Simulation summary

At the TASK level, interstitial O near the interface of amorphous HfO2 on amorphous In2O3 (3.1 Å into the amorphous HfO2 from interface 1, bonded to 3 Hf at charge 0, bonded to 3 Hf at charge -2) (remark: one site in one model; includes a wider rearrangement of the stack; the defect moves or rebonds away from this site; not converged with the cell's size; its depth differs with its charge; the same calculation in HSE06 missed its lab check) shows a (0/-2) charge transition level above the a-In2O3 VBM of 0.71 eV.